crystal; space group; system; theory; remark; result
c-silicon; -; Ni substitutional, charge -1, spin 1/2, about Cs symmetry, nucleus: Si with 4 Si at 2.36 Å, 5.98 Å from the atom with the most spin, mean of 2 alike; r2SCAN on HSE06 geometries; "not the lowest state that a search found; the ground state is unsure"; net spin within the atom's Voronoi cell 0.027 electrons
As_2O≡Ga• near Al2O3 on cation-terminated In0.5Ga0.5As(001); -; 0.5 Å into the In0.5Ga0.5As from interface 2, the lower cation-terminated (001) face of In0.5Ga0.5As against Al2O3, total charge +1, reaction: Ga-H + H in a bond of the channel → bare Ga + H2; HISS; "one path at one site in one model; the bonds that change differ from those named; not checked against measurements"; "initial-state energy relative to an isolated neutral dangling bond, gas-phase H2 and a hole at the valence-band maximum of In0.5Ga0.5As -1.35 eV; relative TS energy (reference: neutral dangling bond alone + H2 gas + hole at Ev of In0.5Ga0.5As) -0.37 eV; energy of the reaction end point, taking the isolated charge-neutral dangling bond plus H2(g) plus a hole at the In0.5Ga0.5As VBM as zero -1.35 eV"
Ti2CN; I41/amd; W migration by the vacancy mechanism, an ordered alloy, on Ti's site, paired with a vacancy of Ti; HSE06 on r2SCAN geometries; "not checked against measurements; a hybrid on so coarse a k-mesh is unreliable in a metal; activation energies built on it missed their lab check"; "migration energy along [100] 4.97 eV; highest transition-state energy among the impurity hops, referenced to the ground-state impurity–vacancy complex 4.97 eV"
gaseous AlEt2; -; name: diethylaluminium; binary-encounter-Bethe (BEB) theory on Hartree-Fock orbitals with an ωB97M-V threshold; not checked against measurements; "50 eV total electron ionisation (EI) cross-section 14.6 Å²; 70 eV total electron ionisation (EI) cross-section 15.0 Å²; 100 eV total electron ionisation (EI) cross-section 14.3 Å²; 200 eV total electron ionisation (EI) cross-section 10.9 Å²; 500 eV total electron ionisation (EI) cross-section 6.23 Å²; 1000 eV total electron ionisation (EI) cross-section 3.74 Å²"
3C-silicon carbide; -; Er-for-C substitution, each chemical potential set to the energy per atom of the pure element; HSE06 hybrid DFT; "a lower state may be missing; the guest's 4f shell is frozen; not checked against measurements"; "defect formation energy at the valence band maximum (q = +1) 8.46 eV; defect formation energy at the valence band maximum (q = 0) 10.28 eV"
clean Si(001)-2×1 at an in-plane strain of −3.0%; -; "reaction Sb (second layer) + Si (top layer) → Sb (top layer) + Si (second layer) (direct exchange between the top two layers; the two bonded atoms swap places directly, with no adatom or vacancy to help), in-plane supercell area 2.22 nm²"; r2SCAN+rVV10; -; "ZPE correction to the barrier -0.03 eV; zero-point energy correction to the reaction energy 0.02 eV"
La2InGe2; P4/mbm; r2SCAN structure; HSE06 + Boltzmann transport with a constant mean free path; not checked against measurements; "orbital MR (B ⊥ I, Bλ = 100 T nm, three-axis average) 1.2 %; orbital MR (B ⊥ I, Bλ = 1000 T nm, three-axis average) 33 %; three-axis-averaged longitudinal orbital magnetoresistance at Bλ = 100 T·nm 0.58 %; three-axis-averaged longitudinal orbital magnetoresistance at Bλ = 1000 T·nm 15 %"
gaseous MoF6; -; name: molybdenum hexafluoride; ωB97M-V without VV10//ωB97X-D3(BJ); -; dipole moment 0.00 D
interstitial B atom beneath the TaSi2(10-12) surface with Si termination; -; 1.0 × 10¹⁴ B atoms/cm², most stable position down to a depth of 2.15 Å; rev-vdW-DF2; -; "wavenumber ν̃ of the lowest of three localised boron vibrations in a static lattice 378 1/cm; middle of the three vibrational frequencies of B (host atoms fixed) 520 1/cm; largest of the three boron vibration frequencies in the rigid-lattice approximation 592 1/cm"
boron nitride; F-43m; anti-phase boundary on the (110) plane, laterally shifted from the ideal geometry, 3% out-of-plane compression, constant-stress work term included, 28 Å between periodic faults; r2SCAN meta-GGA; not checked against measurements; "calculated band gap reduction 1.283 eV; valence band maximum relative to that of the perfect crystal 1.237 eV; CBM shift relative to the perfect crystal -0.046 eV"
crystalline germanium (Fd-3m) doped to 1.4×10²¹ cm⁻³ with substitutional lead (3.12 atomic percent); -; neutral dopants in a periodic supercell, undoped r2SCAN lattice parameters, without SOC, CBM taken at L; HSE06 on r2SCAN geometries; not checked against measurements; "conduction valley offset ΔEΓ from the band edge (undoped host) -0.047 eV; shift of the Γ-point conduction band valley relative to EC after doping 0.013 eV; energy of the conduction-band valley 0.81 of the way from the zone centre to X in the undoped crystal, measured from the conduction-band edge 0.323 eV; doping-induced change in the Δ-valley energy (k = 0.81 ΓX) relative to the conduction band edge -0.008 eV"
fluorinated rutile SnO2(110), with 9.3 F per nm²; -; ligand transfer F* + BCl3 → Cl* + BFCl2, which hands Cl to a top Sn atom (originally bonded to 5 O and 1 F), 1.29 nm² cell; r2SCAN+rVV10; sensitive to the slab's thickness; new Cl–Sn bond length in the product 2.31 Å
quartz (silica); P3_221; C at an interstitial site; HSE06 hybrid DFT; "a lower state may be missing; this method missed its lab check"; minimum stable charge state -2 e
Tc–In pair (neutral atoms, isolated); -; lowest state found, referenced to the free atoms; scalar-relativistic ωB97M-V; not checked against measurements; pair potential V(r) at r = 2.4 Å -0.840 eV
PdSn3; Cmce; structure optimized with r2SCAN, axes chosen so that a > c > b; r2SCAN meta-GGA; -; specific Sharvin conductance, (111) plane 0.395 ×10¹⁵ S/m²
production of OH⁻ plus GaCl by dissociative attachment of a free electron to vapor-phase GaCl(OH); -; -; PBE0-D3(BJ)//ωB97X-D3(BJ); not checked against measurements; minimum energy thermochemically required for the reaction at 0 K 0.46 eV